Calculated properties

With HISS, we obtain for a Si dangling bond (backed by two Si and one Ge, a centre of the Pb family) near the interface of Si₀.₅Ge₀.₅(001)/SiO₂ interface with Si₀.₅Ge₀.₅ pseudomorphically strained to Si (0.9 Å into the Si0.5Ge0.5 from interface 1, total charge 0, reaction: Si-H → H in one of that atom's back bonds) (remark: one path at one site in one model; the same calculation in HSE06 missed its lab check) an Ea (forward) of 1.95 eV, an activation energy of the reverse reaction of 0.15 eV and a ΔE_rxn of 1.80 eV. Calculations on a regular O atom near the interface of Al2O3 on cation-terminated In0.5Ga0.5As(001) (0.6 Å into the amorphous Al2O3 from interface 1, the upper cation-terminated (001) face of In0.5Ga0.5As against Al2O3, total charge +1, reaction: H in a bond of the channel → H on the interface's O) with r2SCAN meta-GGA (remark: one path at one site in one model; the bonds that change differ from those named; not checked against measurements) yield an Ea (forward) of 0.08 eV, an activation energy of the reverse reaction of 0.87 eV and a ΔE_rxn of -0.79 eV.